At the r2SCAN meta-GGA level, a Si dangling bond (backed by three O) near the interface of SiO2 on Si(001) under 1.5% biaxial compression (3.3 Å into the amorphous SiO2 from interface 2) (remark: one site in one model; one charge is only metastable; the same calculation in HSE06 missed its lab check) shows a transition level above valence band of Si (+1/0) of -0.38 eV and a transition level above valence band of Si (0/-1) of 1.44 eV.

According to r2SCAN meta-GGA, the H interstitial near the interfaces of a HfO₂/SiO₂/Si(110) gate stack (0.1 Å into the amorphous SiO2 from interface 3, the second interface of SiO2 with HfO2, bonded to 1 O at charge +1, bonded to 2 Hf at charge -1) (remark: one site in one model; one charge is only metastable; the same calculation in HSE06 missed its lab check) has a transition level above valence band of Si (+1/0) of 1.99 eV and a transition level above valence band of Si (0/-1) of -0.51 eV.

According to HISS, a Si dangling bond (backed by two Si and one O) with P in place of the Si near the interface of HfO2 on Si(001) (0.5 Å into the Si from interface 1, the upper (001) face of Si against HfO2) (remark: one site in one model; one charge is only metastable; the same calculation in HSE06 missed its lab check) has a transition level above valence band of Si (0/-1) of 1.47 eV.

According to HISS, nitrogen vacancy near the interface of silicon (001) with Si₄O₅N₂ (depth 0.6 Å in Si (interface 1), site coordinated by 3 Si) (remark: one site in one model; the carrier is trapped on other atoms nearby; the same calculation in HSE06 missed its lab check) has a transition level above valence band of Si (+1/0) of 0.19 eV and a transition level above valence band of Si (0/-1) of 0.68 eV.

According to HISS, a Si vacancy near the interface of Si3N4 on Si(001) (3.8 Å into the Si from interface 1) (remark: one site in one model; the defect moves or rebonds away from this site; includes a wider rearrangement of the stack; the carrier is trapped on other atoms nearby; the same calculation in HSE06 missed its lab check) has a transition level above valence band of Si (0/-1) of 0.86 eV and a transition level above valence band of Si (-1/-2) of 1.30 eV.